Computed values

hexagonal Hf₃Cu₄Si₂ (P6̄2m, #189), Ag_Cu center (12-fold site), sublattice concentration 1/12; vdW-DF2 (remark: doubtful: it includes the strain energy of another functional's geometry); substitution energy: 0.75 eV